Simulation summary

crystal & space group & system & method & remark & ²⁷Al isotropic hyperfine coupling constant [MHz] & ²⁷Al dipolar hyperfine coupling b (A_∥ = a_iso + 2b) [MHz] \\
\hline
wurtzite AlN & P63mc & C on N's site next to C on N's site, charge -1, spin 1/2, about Cs symmetry, nucleus: Al with 3 N at 1.90 to 1.91 Å and 1 C at 1.91 Å, 3.63 Å from the atom with the most spin, mean of 2 alike & HSE06 & the isotropic part lacks core polarization & -16.4 & 0.66 \\
θ-Al2O3 & C2/m & N on O's site next to a vacancy of Al, charge +1, spin 1/2, on the Al site with 4 O at a mean 1.77 Å and the O site with 3 Al at a mean 1.83 Å, about C1 symmetry, nucleus: Al with 6 O at 1.85 to 2.00 Å, part of the defect, 2.73 Å from the atom with the most spin & HSE06 & the isotropic part lacks core polarization & -0.24 & 0.75 \\